Calculated properties

| Compound | Symmetry | Case | Functional | Remark | Isotropic ²⁹Si hyperfine parameter A_iso [MHz] | Anisotropic ²⁹Si hyperfine constant b (A∥ = a + 2b) [MHz] |
|---|---|---|---|---|---|---|
| Si | - | complex formed by Pt at a substitutional site and Ga at a substitutional site (Pt(Si)–Ga(Si)), charge 0, spin 1/2, about Cs symmetry, nucleus: Si with 4 Si at 2.35 to 2.36 Å, 3.95 Å from the atom with the most spin, mean of 2 alike | PBEsol on HSE06 geometries | the isotropic part lacks core polarization | -22.0 | -3.98 |
| tetragonal ZrSiO4 | I4_1/amd, no. 141 | F atom occupying an O lattice site (F(O)), charge 0, spin 1/2, about Cs symmetry, nucleus: Si with 4 O at 1.62 to 1.63 Å, 3.54 Å from the atom with the most spin | r2SCAN on HSE06 geometries | this charge is never the stable one; the isotropic part lacks core polarization | -9.85 | -0.67 |